DFT results

- H/Co(0001) (θ = 1 ML, fcc hollows), reaction Ru(tmm)(CO)3 → C7H5O3Ru* + H* (by C-H scission; Ru(tmm)(CO)3 = tricarbonyl(trimethylenemethane)ruthenium), 0.84 nm² surface unit cell, gas-phase pressure of 10 Pa: transition-state theory on optB88-vdW//r2SCAN+rVV10 (remark: r2SCAN+rVV10 missed its lab check on sticking probabilities; another reaction may be faster; with estimated vibrations) Arrhenius activation energy of the surface reaction starting from the adsorbed state at 250 °C 2.27 eV, log10(k/s⁻¹) from the adsorbed state at 250 °C -10.7, log10(k_−1/s⁻¹) for the reverse step at 250 °C 8.8, log10 of the reaction probability per impingement at T = 250 °C -22.9
- amorphous Al2O3 with 7.2 OH per nm², carrying the product of O-H* + Ru(acac)2(CO)2 → O-Ru(acac)(CO)2* + Hacac, reaction Ru(acac)(CO)2* + H2 → RuH(CO)2* + Hacac, 2.22 nm² surface unit cell, gas-phase pressure of 10 Pa: transition-state theory on rev-vdW-DF2//r2SCAN+rVV10 (remark: not checked against measurements; one patch of a glass that a learned potential made; the slab has a lower form) Arrhenius activation energy of the surface reaction starting from the adsorbed state at 250 °C 0.86 eV, log10(k/s⁻¹) from the adsorbed state at 250 °C 4.5, log10(k_−1/s⁻¹) for the reverse step at 250 °C 6.1, Arrhenius activation energy for product desorption into the gas phase at 250 °C 0.77 eV, log10 k in s⁻¹ for the product desorption step at 250 °C 11.1, log10 of the reaction probability per impingement at T = 250 °C -5.8
- non-crystalline SiO2 with 4.1 surface OH groups per square nanometer, reaction O-H* + NiCp2 → O-Ni(C5H5)* + CpH (NiCp2 = bis(cyclopentadienyl)nickel) at a full inhibitor layer of (dimethylamino)trimethylsilane (bound by SiMe3(NMe2) + H* → SiC3H9* + C2H7N; 2.8 per nm²), 1.45 nm² surface unit cell, gas-phase pressure of 10 Pa: transition-state theory on rev-vdW-DF2//r2SCAN+rVV10 (remark: not checked against measurements; one patch of a glass that a learned potential made; the slab has a lower form; with estimated vibrations) Arrhenius activation energy of the surface reaction starting from the adsorbed state at 250 °C 2.81 eV, log10(k/s⁻¹) from the adsorbed state at 250 °C -14.8, log10(k_−1/s⁻¹) for the reverse step at 250 °C 5.6, log10 of the reaction probability per impingement at T = 250 °C -27.5
- HfO2 (amorphous, 6.7 surface F per nm²), reaction Ru(dmbd)(CO)3 → Ru(dmbd)(CO)2* + CO (Ru(dmbd)(CO)3 = tricarbonyl(2,3-dimethylbutadiene)ruthenium), 1.19 nm² surface unit cell, gas-phase pressure of 10 Pa: transition-state theory on rev-vdW-DF2//r2SCAN+rVV10 (remark: this method missed its lab check on sticking probabilities; one patch of a glass that a learned potential made; the slab has a lower form) Arrhenius activation energy of the surface reaction starting from the adsorbed state at 250 °C 1.31 eV, log10(k/s⁻¹) from the adsorbed state at 250 °C 0.6, log10(k_−1/s⁻¹) for the reverse step at 250 °C 10.2, log10 of the reaction probability per impingement at T = 250 °C -10.6
- clean copper (111) surface, reaction [C7H8N]* + HfCl4 → Cl* + [C7H8N]HfCl3 at a full inhibitor layer of p-toluidine (bound by toluidine → C7H8N* + ½ H2; 4.0 per nm²), less one molecule per cell,, 1.48 nm² surface unit cell, gas-phase pressure of 10 Pa: transition-state theory on optB88-vdW//r2SCAN+rVV10 (remark: not checked against measurements; from a constrained structure, not a true saddle; the products lie above the transition state; the top may be a constrained point on the way into the layer; with estimated vibrations) Arrhenius activation energy of the surface reaction starting from the adsorbed state at 250 °C 0.70 eV, log10(k/s⁻¹) from the adsorbed state at 250 °C 6.4, log10 of the reaction probability per impingement at T = 250 °C -5.0
- bare TiN(100), reaction [C4H7O2]* + Ru(EtCp)2 → EtCp* + [C4H7O2]Ru(EtCp)* (Ru(EtCp)2 = bis(ethylcyclopentadienyl)ruthenium) at a full inhibitor layer of butanoic acid (bound by nPrCOOH → C4H7O2* + ½ H2; 5.6 per nm²), less one molecule per cell,, 1.78 nm² cell, gas at 10 Pa: transition-state theory on optB88-vdW//r2SCAN+rVV10 (remark: not checked against measurements; a lower path may exist; from a constrained structure, not a true saddle; with estimated vibrations) Arrhenius activation energy of the surface reaction starting from the adsorbed state at 250 °C 5.67 eV, log10(k/s⁻¹) from the adsorbed state at 250 °C -41.1, log10 of the reaction probability per impingement at T = 250 °C -51.3
- hydroxylated h-La2O3(0001) with 10.0 OH nm⁻², reaction Ru(tmm)(CO)3 → RuC7H6O3* (in which the surface's O-H bond parts; Ru(tmm)(CO)3 = tricarbonyl(trimethylenemethane)ruthenium) at a full inhibitor layer of butanethiol (bound by BuSH + OH* → C4H9S* + H2O; 5.8 per nm²), 1.20 nm² surface unit cell, gas-phase pressure of 10 Pa: transition-state theory on optB88-vdW//r2SCAN+rVV10 (remark: not checked against measurements; from a constrained structure, not a true saddle; the slab has a lower form; the surface has many forms, and lower ones may exist; with estimated vibrations) Arrhenius activation energy of the surface reaction starting from the adsorbed state at 250 °C 5.96 eV, log10(k/s⁻¹) from the adsorbed state at 250 °C -45.1, log10 of the reaction probability per impingement at T = 250 °C -59.2
- clean tungsten (110) surface, reaction Mo(CO)6 → Mo(CO)6* (between the inhibitors) at a full inhibitor layer of (dimethylamino)dimethyl(octyl)silane (bound by SiMe2(nOct)(NMe2) → SiC11H26N* + CH3*; 1.3 per nm²), 1.48 nm² surface unit cell, gas-phase pressure of 10 Pa: transition-state theory on optB88-vdW//r2SCAN+rVV10 (remark: not checked against measurements; from a constrained structure, not a true saddle; the inhibitors move aside, over an unknown barrier; the top may be a constrained point on the way into the layer; with estimated vibrations) Arrhenius activation energy of the surface reaction starting from the adsorbed state at 250 °C 0.73 eV, log10(k/s⁻¹) from the adsorbed state at 250 °C 5.0, log10(k_−1/s⁻¹) for the reverse step at 250 °C -14.6, log10 of the reaction probability per impingement at T = 250 °C -4.4